DFT results

1. intermetallic OsAl (space group Pm3̄m), Ti impurity, chemical potentials bounded by the elemental phases or spontaneous vacancy formation, competing compounds not considered: r²SCAN (remark: this method missed its lab check; this route is in doubt) equilibrium activation energy of diffusion by Os vacancies, from its most stable site (Os-rich) 5.68 eV, equilibrium activation energy of diffusion by Os vacancies, from its most stable site (Al-rich) 3.18 eV